{"compound": "PdCu2", "space_group": "C2/m", "method": "DFT (r2SCAN)", "wavenumber of the lowest-lying optical phonon at the Brillouin zone centre (negative if imaginary) [1/cm]": 106.3}
{"compound": "lithium zirconate", "space_group": "Cmmm, No. 65", "method": "WC", "wavenumber of the lowest-lying optical phonon at the Brillouin zone centre (negative if imaginary) [1/cm]": 228.2}
{"compound": "Na2Hf2O5", "space_group": "C2/m, No. 12", "system": "[100] axis strained by +1.5%, remaining dimensions unchanged", "method": "DFT-PBEsol", "wavenumber of the lowest-lying optical phonon at the Brillouin zone centre (negative if imaginary) [1/cm]": 45.40, "relative permittivity ε_r (electronic contribution, averaged over directions)": 3.063, "orientationally averaged refractive index in the long-wavelength limit": 1.750}
{"compound": "TaZr2Mn", "space_group": "Immm, No. 71", "system": "with the lattice vectors of TaNb2Mn", "method": "MACE-MPA-0 (machine-learned potential)", "wavenumber of the lowest-lying optical phonon at the Brillouin zone centre (negative if imaginary) [1/cm]": 79.81}
{"compound": "ZrOsIrAl", "space_group": "F-43m", "method": "DFT-PBEsol", "wavenumber of the lowest-lying optical phonon at the Brillouin zone centre (negative if imaginary) [1/cm]": 172.0, "mean κ_lat (T = 300 K) [W/m-K]": 16.82, "directionally averaged lattice thermal conductivity at 300 K without isotope scattering [W/m-K]": 17.37}
{"compound": "SrAuGe3", "space_group": "I4mm", "method": "PET-OMAD-S (machine-learned potential)", "wavenumber of the lowest-lying optical phonon at the Brillouin zone centre (negative if imaginary) [1/cm]": 63.47}
{"compound": "Sc3CuIn2Al3", "space_group": "P-62m, No. 189", "method": "DFT-PBEsol", "wavenumber of the lowest-lying optical phonon at the Brillouin zone centre (negative if imaginary) [1/cm]": 106.1, "ρ_ph(300 K) in the ab plane [μΩ cm]": 29.86, "c-axis electron-phonon resistivity at 300 K [μΩ cm]": 84.30, "EPC constant λ": 0.342, "electron mean free path at 300 K [nm]": 6.103}
{"compound": "KNaAu2S2", "space_group": "Amm2, No. 38", "method": "MACE-MPA-0+D3(BJ) (machine-learned potential)", "wavenumber of the lowest-lying optical phonon at the Brillouin zone centre (negative if imaginary) [1/cm]": 27.62}
{"compound": "MnSeF", "space_group": "P3m1, No. 156", "system": "+2.25% [11-20]/[1-100] shear strain", "method": "r2SCAN+rVV10", "wavenumber of the lowest-lying optical phonon at the Brillouin zone centre (negative if imaginary) [1/cm]": 144.2}
{"compound": "Zr2VMo", "space_group": "Fm-3m, No. 225", "method": "MACE-MPA-0 (machine-learned potential)", "remark": "not the ground state", "wavenumber of the lowest-lying optical phonon at the Brillouin zone centre (negative if imaginary) [1/cm]": -47.41}
{"compound": "SnGe5Si2", "space_group": "Cmm2", "method": "DFT-PBEsol", "wavenumber of the lowest-lying optical phonon at the Brillouin zone centre (negative if imaginary) [1/cm]": 61.88}
{"compound": "TaNb2Sb3", "space_group": "Imm2, No. 44", "system": "pressurized to 6 GPa", "method": "DFT-PBEsol", "wavenumber of the lowest-lying optical phonon at the Brillouin zone centre (negative if imaginary) [1/cm]": 44.26}